First-principles data

According to B3LYP-D4/C-PCM, the first intermediate in the aqueous cleavage of the In-As bond of InCl2(H2O)-AsH2 (a cluster model of InAs) by HCl (3 further explicit waters, etchant at 1 mol/L, its parts already together, a path on which the metal first binds the new group; at this point: with the bond whole and a new group other than water on the metal) has an In(central)–As(leaving) bond length of 2.598 angstrom. According to B3LYP-D4/C-PCM, the first transition state in the aqueous cleavage of the In-As bond of InCl2(H2O)-AsH2 (a cluster model of InAs) by acid hydrolysis with H3O⁺ (3 further explicit waters, etchant at 1 mol/L, hydrolysis; at this point: H transfer) has an In(central)–As(leaving) bond length of 2.585 angstrom and a magnitude of the imaginary vibrational frequency of 877 1/cm.